DFT results

Task: estimate the DFT (r2SCAN) result for phosphorus substituted for silicon at the (111) twin boundary in MnP-structured NiSi (most energetically favourable site, 1 impurity atom per 1.14 nm²).
Answer: distance from the P solute to the nearest Ni atom 2.20 angstrom, distance from the P solute to the nearest Si atom 2.20 angstrom, net atomic charge of the P solute (Bader) -0.80 e and atomic volume of the P solute (Voronoi) 12.4 Å^3